Calculated properties

| crystal | space group | theory | K_0 [GPa] |
|---|---|---|---|
| Ca3BiN | P63/mmc | r²SCAN+rVV10 | 52 |
| Hf4BN3 | Pm-3m | DFT (r2SCAN) | 251 |